Cu1 Ga1 Ir1 Nb1 (space group No. 216) by r2SCAN meta-GGA -> calculated spin-orbit-corrected direct band-gap energy 0.98 eV
Pb1 Se4 Th1 Tl2 (space group No. 10) by r²SCAN+rVV10 -> calculated spin-orbit-corrected direct band-gap energy 1.32 eV
Be2 Cl8 Na1 Tl3 (space group No. 164) by r²SCAN+rVV10 -> calculated spin-orbit-corrected direct band-gap energy 4.37 eV
Ba1 Bi1 La1 O6 Sr1 (space group No. 16) by r2SCAN meta-GGA -> calculated spin-orbit-corrected direct band-gap energy 2.75 eV
Cl6 Hg1 Pd1 (space group No. 163) by r²SCAN+rVV10 -> calculated spin-orbit-corrected direct band-gap energy 1.32 eV
K2 O4 W1 (space group No. 12) by r2SCAN meta-GGA -> calculated spin-orbit-corrected direct band-gap energy 5.43 eV
As1 Ba3 Bi2 Na3 (space group No. 189) by r²SCAN+rVV10 -> calculated spin-orbit-corrected direct band-gap energy 0.57 eV
I6 Lu1 Sb1 (space group No. 5) by r²SCAN+rVV10 -> calculated spin-orbit-corrected direct band-gap energy 2.41 eV